Measurements on Cu on ZrO2 find a Schottky barrier for electrons of 3.25 eV (ALD film on (100) Si, internal photoemission). With r²SCAN+rVV10 with HSE06 band edges, we obtain for baddeleyite-structured ZrO2 (111) with a Cu (111) overlayer a Schottky barrier height for electrons of 1.35 eV.

With r²SCAN+rVV10, we obtain for hexagonal Re (10-10)/orthorhombic Ca2Ge (001) (remark: this method failed a lab check: work of separation) an interfacial work of separation of 2.37 J/m2.

Calculations on the junction between NaNbO3 and CaZr0.75Ti0.25O3, (001) orientation, at the in-plane lattice constant of CaZr0.75Ti0.25O3 with a dielectric-dependent hybrid + SOC yield a valence-band offset (NaNbO3 minus CaZr0.75Ti0.25O3) of 0.470 eV, a computed band gap of NaNbO3 of 3.25 eV and a computed band gap of CaZr0.75Ti0.25O3 of 4.99 eV.

With HSE06 + SOC, we obtain for the junction between GaAs0.75P0.25 and Al0.25Ga0.75As0.8125P0.1875, (001) orientation, at the in-plane lattice constant of GaAs a conduction-band offset (Al0.25Ga0.75As0.8125P0.1875 minus GaAs0.75P0.25) of 0.129 eV, a valence-band offset (GaAs0.75P0.25 minus Al0.25Ga0.75As0.8125P0.1875) of 0.132 eV, a computed band gap of GaAs0.75P0.25 of 1.51 eV and a computed band gap of Al0.25Ga0.75As0.8125P0.1875 of 1.77 eV.